Task: estimate the r²SCAN+rVV10 result for the etch step (*O)3SiF + H2O(g) → (*O)2SiF(OH) + *OH (H2O breaking the Si-O back bond; biaxially strained by -4%) on hydroxylated α-cristobalite SiO2(101) (4.9 OH/nm², single silanols) (computational cell spanning 1.50 nm² in the surface plane) (remark: not checked against measurements).
Answer: adsorption energy of the pre-reaction complex (negative if exothermic) -0.71 eV and E(product) − E(separated reactants) -0.37 eV

Task: estimate the r²SCAN+rVV10 result for the reaction GeH3SiH3(g) → GeH3* + SiH3* (dissociative adsorption) at the two atoms of one dimer (bare Si and bare Si) on otherwise Cl-covered Si(001)-2×1 (2.36 nm² cell) (remark: not checked against measurements).
Answer: energy of adsorption of the unreacted species (exothermic taken as negative) -0.79 eV and energy of reaction from isolated reactants to product -2.66 eV